Computed values

crystal & theory & remark & result \\
\hline
interface of InGaAs (In fraction 0.9375) with InGaAs (In fraction 0.6875) on In$_{0.75}$Al$_{0.25}$As(001) & HSE06 + spin-orbit coupling & - & electron barrier from the first layer into the second 0.0393 eV; hole barrier from the first layer into the second 0.0330 eV; calculated first layer's gap 0.333 eV; calculated second layer's gap 0.405 eV \\
LiPb(01-12) on FeCo(110) & r2SCAN+rVV10 & - & work of separation 2.09 J/m²; shortest distance across 2.55 Å; contact potential -1.23 eV \\
interface of InGaAs (In fraction 0.875) with In$_{0.8125}$Al$_{0.1875}$As$_{0.125}$P$_{0.875}$ on In$_{0.875}$Al$_{0.125}$As(001) & HSE06 + spin-orbit coupling & - & electron barrier from the first layer into the second 0.640 eV; hole barrier from the first layer into the second 0.288 eV; calculated first layer's gap 0.338 eV; calculated second layer's gap 1.27 eV \\
AlGa$_3$N$_4$(010) [wurtzite (11-20)]/AlAs(110) interface & r2SCAN+rVV10 with HSE06 band edges & - & valence offset (film less substrate) -1.16 eV; conduction offset (film less substrate) 0.588 eV \\
Bi(0001)/rock salt-type BaO(001) interface & r2SCAN+rVV10 & - & spacing 2.79 Å \\
P42/ncm AuBr(001) on P63/mmc MoSe2(0001) & r2SCAN+rVV10 & - & work of separation 0.247 J/m²; shortest distance across 3.59 Å; interface dipole -0.0650 eV \\
amorphous SiO2/HfO2 with an oxide layer of 50% Dy and 50% Te & r²SCAN & a learned potential made the glass & threshold shift -0.474 V; added thickness 3.09 Å; energy per cation from its crystalline oxide -0.268 eV \\
Ag$_2$SeO$_4$(001)/WSe$_2$(0001) interface & r2SCAN+rVV10 with HSE06 band edges & - & valence offset (film less substrate) -1.92 eV; conduction offset (film less substrate) -1.30 eV \\
CsAu(110)/AlInN$_2$(100) [wurtzite (11-20)] interface & r2SCAN+rVV10 with HSE06 band edges & - & valence offset (film less substrate) 0.659 eV; conduction offset (film less substrate) -0.786 eV \\
PdSi(101) on rhombohedral BaTiO$_3$(11-20) & r2SCAN+rVV10 & this method failed a lab check: work of separation & work of separation 0.925 J/m² \\
LaOCl(001)/CsAu(110) interface & r2SCAN+rVV10 with HSE06 band edges & - & valence offset (film less substrate) -3.79 eV; conduction offset (film less substrate) 0.740 eV \\
TiGe2 on GaP(001) & r2SCAN with HSE06 band edges & this method failed a lab check: a barrier's change between two contacts on one III–V crystal; this method failed a lab check: a barrier's change between two nitrides or other such compounds on Si or Ge & electron barrier 1.14 eV; hole barrier 1.10 eV \\